Computed values

At the r2SCAN level, IrMgO6Y2 in R3 shows a mean spins with what they induce (Ir) of 0.96 μB.

At the r2SCAN level, ScMnGa in Imma (remark: With all its spins parallel, the crystal lies 35 meV per spin above this order in r2SCAN, which is far less than in the model. So its spins don't follow the model, and none of these values can be relied on) shows a mean spins with what they induce (Mn) of 3.14 μB.

At the r2SCAN+U level, YCrSbO6 in P-31c shows a mean spins with what they induce (Cr) of 2 μB.

At the r2SCAN level, At3Mo in P63/mcm shows a mean spins with what they induce (Mo) of 2.69 μB.